Computed values

HSE06 predicts that a Cd-for-Sn substitution (Cd_{Sn}) in rutile SnO₂ (lowest formation energy configuration for each q) (remark: not checked against measurements) has a relaxation volume (charge -1, Fermi level at the valence band top) of 7.1 Å³ and a relaxation volume (charge -1, Fermi level at the conduction band bottom) of -1.7 Å³.
HSEsol gives a Cd-for-Ga substitution neighboring a S-for-N substitution (Cd_{Ga}–S_{N}) in α-GaN (lowest formation energy configuration for each q) (remark: not checked against measurements) a relaxation volume (charge +1, Fermi level at the valence band top) of 19.4 Å³, a relaxation volume (charge +1, Fermi level at the conduction band bottom) of 25.3 Å³, a slope of the formation energy with tensile biaxial strain in the (001) plane (charge +1, Fermi level at the valence band top) of -359 meV/%, a slope of the formation energy with tensile strain under uniaxial stress along [100] (charge +1, Fermi level at the valence band top, minimum over orientations) of -141 meV/% and a slope of the formation energy with tensile strain under uniaxial stress along [100] (charge +1, Fermi level at the valence band top, maximum over orientations) of -106 meV/%.